Simulation summary

formula	space group	theory	remark	energy of mixing from ZrPtSSe3 and ZrPtSTe3 in the Pm structure [meV/atom]
monoclinic Zr2Pt2S2Te5Se	Cm, #8	DFT-PBEsol	doubtful: it includes the strain energy of another functional's geometry	14.88